Calculated properties

## nickel ditelluride (NiTe2) (Pnnm)
r2SCAN results
calculated density: 7.63 g/cm3
energy above the convex hull of competing phases: 67 meV atom⁻¹
DOS at EF: 0.57 per eV per atom
measured: NiTe2 (melonite, P-3m1): density = 7.58 g/cm³ (298 K, X-ray cell volume)

## Fe2PtB2 (Cmmm)
r2SCAN results
calculated density: 11.01 g/cm3
energy above the convex hull of competing phases: 55 meV atom⁻¹
cohesive energy (E_coh): 5.69 eV per atom
DOS at EF: 0.46 per eV per atom

## LaY3N4 (P4/nmm)
PBEsol results
calculated density: 6.25 g/cm3
energy above the convex hull of competing phases: 34 meV atom⁻¹
DOS at EF: 0.03 per eV per atom

## KB4O6 (R-3)
r2SCAN results
calculated density: 2.44 g/cm3
energy above the convex hull of competing phases: 60 meV atom⁻¹
cohesive energy (E_coh): 6.34 eV per atom

## Ti9VB2Sb6 (P312)
PBEsol results
calculated density: 7.06 g/cm3
energy above the convex hull of competing phases: 30 meV atom⁻¹
DOS at EF: 0.51 per eV per atom

## CaCu2O4 (I4_1/a)
r2SCAN+U results
calculated density: 5.02 g/cm3
energy above the convex hull of competing phases: -44 meV atom⁻¹

## PdSnTe4 (P2/m)
r2SCAN+rVV10 results
calculated density: 7.44 g/cm3
cohesive energy (E_coh): 3.24 eV per atom
DOS at EF: 0.423 per eV per atom

## Nb6Sb4HTe10 (Cm), no spin
r2SCAN+rVV10 results
calculated density: 7.93 g/cm3
cohesive energy (E_coh): 4.18 eV per atom
DOS at EF: 0.318 per eV per atom